Simulation summary

Formula, Space group, System, Functional, Remark, Result, experimental value
potassium thorium bromide K2ThBr6, "P-31m, no. 162", -1% strain applied along the [11-20] axis, PET-OMat-S+D3(BJ) (machine-learned potential), -, volume 39.3 Å³ per atom, -
δ-NW, "P-6m2, no. 187", +5.4% shear deformation between [1-100] and [11-20], PBEsol, without LO-TO splitting, highest zone-center phonon frequency 484 cm⁻¹, -
Co-Zn compound CoZn3, "I4/mmm, no. 139", using the CoPt3 cell parameters, HSE06, without LO-TO splitting, highest zone-center phonon frequency 185 cm⁻¹, -
Zn-Pt-Pd compound ZnPtPd2, "P4/mmm, no. 123", -, optB88-vdW, -, volume 15.1 Å³ per atom, -
ordered MgGe0.5Si0.5N2, "I-4, no. 82", -, LDA, -, mean electron effective mass 0.56 electron masses, -
MgAl2O4 spinel, Fd-3m, -, PBEsol, -, formation energy -3.04 eV per atom, "formation enthalpy = -2300.3 kJ/mol (spinel, 298 K, internally consistent dataset, optimised value)"
ordered Mg0.4Cd0.2Zn0.4S, "I-4m2, no. 119", ε_biax = +1.5% in the (001) plane, LDA, -, calculated band gap 1.95 eV, -
Sc2SeTe2, "Cc, no. 9", -, PBEsol, -, volume 27.2 Å³ per atom, -
La-Pd-Sn compound LaPdSn, "P-6m2, no. 187", -, PBEsol, -, formation energy -0.91 eV per atom, -
ordered ZrS0.5Se0.5Te, "P3m1, no. 156", -0.5% strain applied along the [11-20] axis, r2SCAN+D3(BJ)-ATM, -, volume 27.7 Å³ per atom, -
V-Mo-Mn compound V2MoMn, "P4/mmm, no. 123", -, PBEsol, -, density of states within about 0.4 eV of the Fermi level 0.678 states/eV per atom; highest zone-centre vibration of the computed cell 342.0 cm⁻¹, -
Cu2GeMgSe3Te, "Cm, no. 8", -, PBEsol, -, bulk modulus 60 GPa, -
Cr2Co, Fd-3m, -1.5% biaxial strain in the (111) plane, PBEsol, "doubtful: the average over energy may be far from the value at the Fermi level itself, and can even change the other way", density of states within about 0.2 eV of the Fermi level 1.055 states/eV per atom, -
Pd-In compound Pd3In, "R-3m, no. 166", -, r²SCAN, -, density of states within about 0.4 eV of the Fermi level 0.728 states/eV per atom, -
ordered MgS0.8Se0.2, "I4/mmm, no. 139", -, PBEsol, doubtful, mean electron effective mass 0.33 electron masses, -
MgTiGa2, P4/mmm, -, PBEsol, -, bulk modulus 93 GPa, -